- zinc-blende AlAs (F-43m), Ni on Al's site, in its lowest form at each charge: DD-r2SCAN (remark: not checked against measurements) lowest eigenvalue of the elastic dipole tensor in charge state -2, with the Fermi level at the VBM (positive for lattice expansion) -2.6 eV, intermediate principal value of the force dipole tensor (elastic dipole, positive for dilation of the crystal) in the -2 charge state, E_F at the valence band top -0.2 eV, largest elastic dipole eigenvalue at charge -2, Fermi energy at the valence-band maximum (positive if the lattice expands) -0.2 eV
- gaseous Co(SiH3)(CO)3, name: tricarbonyl(silyl)cobalt: binary-encounter-Bethe (BEB) theory on G0W0 levels//ωB97X-D3(BJ) (remark: not checked against measurements) peak electron-impact total ionization cross section (TICS) 17.0 Å², position of the maximum in the electron ionisation cross-section 92 eV
- bare α-MoO3(010), recoil ejection of O from the surface, kick along the outward normal to the O atom, which has 2 O-Mo bonds to the surface and lies 1.95 Å below the highest atom, 1.29 nm² cell at 0 K, one trajectory after a recoil of 10.34 eV: r2SCAN molecular dynamics force on oxygen directed back towards the surface at 61.06 fs 0.64 eV/Å, force on oxygen directed back towards the surface at 82.06 fs 0.14 eV/Å, force on oxygen directed back towards the surface at 105.27 fs -0.06 eV/Å, force on oxygen directed back towards the surface at 125.55 fs -0.02 eV/Å, force on oxygen directed back towards the surface at 149.55 fs 0.02 eV/Å
- a-InGaZnO (In:Ga:Zn = 10:1:1), Ga atom (bonded to 5 O at 1.84 to 2.21 Å), quenched structure 7, no defects: HSE06 on r2SCAN geometries (remark: such values missed their lab check; a learned potential made the glass) ⁷¹Ga quadrupole coupling C_Q (eQV_zz/h) 19.7 MHz
- single Ta adatom on the Rh(100) surface: r2SCAN+rVV10 (remark: this method missed its lab check on barriers; the adatom is metastable, as it's lower once it enters or rearranges the surface; the program warned about an electronic state) lowest-barrier direction's hop activation energy 1.372 eV, barrier for replacement of a surface-layer atom by the adatom (exchange process) 1.147 eV
- tetragonal GeO2, Mg at an interstitial site (Mg_i), q = +2: DFT-r2SCAN on-site force constant of Mg along the softest direction 8.1 eV/Å², on-site force constant of Mg along the intermediate principal axis 18.9 eV/Å², on-site force constant of Mg along the stiffest direction 40.7 eV/Å²
- Be and Sn co-doped wurtzite AlN (16.7% and 16.7% of cation sites, respectively), stress-free, one Al32Be8Sn8N48 SQS, most favourable unconstrained ferroelectric reversal path identified in a cell of 48 f.u.: DFT-r2SCAN (remark: not checked against measurements) barrier height for polarization switching 71.7 meV per formula unit
- α-cristobalite SiO2(101) with a single-silanol density of 4.9 nm⁻², band of the O-H stretch of weakly hydrogen-bonded OH bonded to Si (the higher in wavenumber of 2 such; 2 modes per cell) at the reacting site before the step Hf-O-H* + HfCl4 → Hf-O-HfCl3* + HCl (earlier: HfCl4 binds at O-H and loses Cl as HCl, then H2O replaces the grafted group's Cl with OH, releasing HCl (three times)), 1.6 nm² supercell: rev-vdW-DF2 (remark: such values missed their lab check in r2SCAN+rVV10) harmonic freq. (intensity-weighted avg.) 3623 1/cm
- one Ti adatom on the Pt(111) surface biaxially compressed by 1.5%: DFT-PBEsol (remark: not checked against measurements) lowest-barrier direction's hop activation energy 0.243 eV
- amorphous In-Zn oxide (In:Zn = 2:1), O atom (bonded to 2 In and 2 Zn; 3.48 Å from the defect) at two interstitial H from a split H2 (charge 0; as one H on metal and a hydroxyl; the metals nearest to either H are Zn at 1.7 Å, In at 2.1 Å, In at 2.6 Å, In at 2.8 Å and In at 2.9 Å): LAK on r2SCAN geometries (remark: such values missed their lab check; a learned potential made the glass) ¹⁷O quadrupolar coupling constant C_Q 3.01 MHz
- bare HfO2(-111) in the monoclinic phase, reaction AlMe2* → AlMe* + Me* (further dissociation; following AlMe3 → AlMe2* + Me*; the grafted Al is bonded to two O of the surface), 1.31 nm² surface cell: r2SCAN+rVV10 (remark: charges from the smooth valence density) Bader charge on the reacting Hf atom in the transition state 2.60 e, Bader charge on the reacting O atom in the transition state -1.35 e, Bader charge on the reacting Al atom in the transition state 2.38 e, Bader charge on the reacting C atom in the transition state -0.55 e
- Si30C10O55H30 supercell representing OSG (SiCOH) with 1 terminal methyl per 3 Si, reaction Si-CH3 + H2S → Si-SH + CH4 of one molecule with one Si-CH3 bond, a single 1.84 Å bond, picked for its low product energy, between the attacked Si (bound to 3 O, 1 C) and the leaving C (bound to 3 H, 1 Si, angles to the bond 110°, 111°, 112°): PBE0-D3(BJ) on r2SCAN+rVV10 geometries (remark: not checked against measurements; the glass is a bond-switching model) energy of the pre-reaction complex relative to the gas-phase molecule and the bare glass -0.48 eV
- Al(C2H5)3* on acac-precovered NiAl(110) (mixed Al–Ni termination, 2.4 acac ligands/nm²), 1.64 nm² cell, acac: acetylacetonate: optB88-vdW//rev-vdW-DF2 (remark: a rough estimate, and no saddle; the path's top lies elsewhere) energy required to push the molecule through the adsorbed layer, relative to the gas 0.45 eV
- α-Al2O3 (R-3c), Si on Al's site next to Si on Al's site, charge -1, spin 1/2, about C3 symmetry, nucleus: O with 1 Si at 1.79 Å and 3 Al at 1.85 to 2.03 Å, 1.79 Å from the atom with the most spin, mean of 3 alike: r2SCAN on HSE06 geometries (remark: this charge is never the stable one; in a test radical the isotropic part was over 25% off the all-electron value) isotropic ¹⁷O hyperfine constant A_iso -71.3 MHz, anisotropic part b of the ¹⁷O hyperfine interaction (A∥ = a_iso + 2b) -11.1 MHz
- amorphous oxide of In and Ga in the atomic ratio 1:1, O atom (bonded to 1 In and 2 Ga; 2.12 Å from the defect) at an O vacancy holding one H (charge +1; as H on metal; the missing O was bonded to 3 Ga; nearest metals Ga at 1.7 Å, Ga at 2.0 Å, Ga at 2.3 Å, Ga at 3.3 Å and In at 3.5 Å): LAK on r2SCAN geometries (remark: such values missed their lab check; a learned potential made the glass) ¹⁷O quadrupolar coupling constant C_Q 5.52 MHz
- amorphous La2Si2O7, reaction Si-O + H2S → Si-SH + H-O of one molecule with one Si-O bond, at one 1.66 Å bond picked as typical, with the attacked Si bonded to 4 O, and the leaving O to 2 Si at an angle of 118° to the bond: rev-vdW-DF2 on r2SCAN+rVV10 geometries (remark: not checked against measurements; a learned potential made the glass; other bonds change too; the search is unsure in glasses with a metal) energy of the pre-reaction complex relative to the gas-phase molecule and the bare glass 1.56 eV
- NbAl3 (I4/mmm), Mo on Al's site, the lowest of the inequivalent sites: PBEsol on r2SCAN geometries (remark: not checked against measurements) Mo impurity formation energy, referenced to bulk Mo and bulk Al 2.05 eV
- HfO2 in the tetragonal P42/nmc phase with S at an anion-site fraction of 3.12%, Hf32O62S2 periodic cell, no epitaxial constraint, relaxed lattice: r2SCAN+rVV10 (remark: this method missed its lab check; the tetragonal cell is distorted, and is tetragonal only on average) total energy difference with respect to the polar Pca2_1 polymorph 60.3 meV per formula unit
- a-InGaZnO4 obtained at a quenching rate of 3 K ps⁻¹, metal atom (of those within 4 Å) whose 1s level changes most at interstitial H (charge +1): HSE06 ΔSCF on r2SCAN geometries (remark: not checked against measurements; a learned potential made the glass; without the cell's charged background, about 0.2 eV higher per unit of positive charge; most sites include a lasting rearrangement of the glass) avg. ΔBE(Zn 2p) (7 Zn sites, vs. mean Zn BE of the defect-free film) 0.22 eV, lowest Zn 2p binding energy shift among 7 Zn sites with respect to the Zn average in the defect-free film -0.21 eV, Zn 2p core-level binding energy shift relative to the Zn average in the defect-free film (maximum over 7 sites where the atom is Zn) 0.73 eV
- O-covered W(110) (0.50 ML, threefold sites, 2×1), surface W atom (bonded to 2 O and 10 W, and to Cl of the adsorbate; 1.1 Å below the adsorbate-free surface's top heavy atom) beside the adsorbed product of the step MoO2Cl2 → MoO2Cl* + Cl*, adsorbate coverage of 0.88 per nm²: r2SCAN ΔSCF on r2SCAN+rVV10 geometries (remark: its lab check passed, but had no case like this; the product may have lower forms) W 4f7/2 core-level binding energy (CLBE, Fermi-level reference, aligned to one measured peak) 31.86 eV, XPS chemical shift of W 4f7/2 from the substrate component 0.47 eV, initial-state W 4f7/2 chemical shift referenced to the substrate signal 0.57 eV, W 4f7/2 core-level shift from the substrate line (final-state part only) -0.10 eV
- tetragonal SrTiO3, O monovacancy paired with substitutional Mg on the Ti site (V_O–Mg_Ti), charge +1, spin 1/2, on the O site with 4 Sr and 2 Ti at a mean 2.49 Å, about C1 symmetry, nucleus: O with 2 Ti at 1.93 to 2.02 Å and 3 Sr at 2.65 to 2.85 Å, 2.85 Å from the atom with the most spin: DFT-HSE06 (remark: this charge is never the stable one; some of the distortion may be the host's own) p-orbital spin population in the atom's PAW sphere 0.029 electrons
- transition state of the gas-phase protolysis RhCp(CO)2 + HBr → RhBr(CO)2 + CpH, on the singlet potential energy surface: ωB97X-D3(BJ) breaking Rh–C bond length 2.25 angstrom, Mayer bond index of the breaking Rh···C bond 1.64, breaking H–Br bond length 1.84 angstrom, Mayer bond index of the breaking H···Br bond 0.44, r(Rh–Br) for the bond being formed 3.34 angstrom, MBO(Rh···Br) for the bond being formed 0.17
- oxidation by aqueous HO2⁻ of the Si–H bond in silicon modeled as a Si(SiH3)3–H cluster, no additional explicit water molecules, 1 M etchant, stepwise oxidation: ωB97M-V/SMD//B3LYP-D4 (remark: this method missed its lab check; B3LYP-D4 and ωB97M-V disagree, so the saddle may be misplaced; probably too high, as this functional overestimates saddles with a long O-O bond; with so few waters the barrier may be far off) gas-phase electronic energy component of the Gibbs free energy of activation at 25 °C 95.8 kJ/mol, solvation contribution to the Gibbs free energy of activation (implicit solvent, 25 °C) -12.9 kJ/mol, ΔZPE term of the free-energy barrier ΔG‡ at 25 °C -7.7 kJ/mol, thermal enthalpy contribution to the Gibbs free energy of activation at 25 °C -0.4 kJ/mol, entropic component of the activation free energy (−TΔS, 25 °C) 0.8 kJ/mol
- gas-phase abstraction Sc(Me-amd)Cp2 + CH3 → Sc(CH3NC(CH2)NCH3)Cp2 + CH4, Me-amd: N,N'-dimethylacetamidinate: PBE0-D3(BJ)//ωB97X-D3(BJ) (remark: the same calculation in ωB97M-V missed its lab check on activation energies) 298 K activation enthalpy for the doublet channel measured from the separated-reactant asymptote 24.8 kJ/mol